1. [MoO2(C2HO4)2(H2O)](aq), distorted octahedral, singlet, ligand bound by 3 carboxyl O, protonated at carboxyl O ×2; ligand, in any protonation state: oxalate: B3LYP-D4/C-PCM with no outer waters shortest Mo–O(carboxyl) bond length 1.994 Å, maximum Mo–O(carboxyl) bond distance 2.330 Å, Mo–oxo bond length 1.688 Å, d(Mo–OH2) 2.299 Å